- MoLiRbO4 [P6_3, #173]: TASK (remark: doubtful) electron band mass 5.51 m_e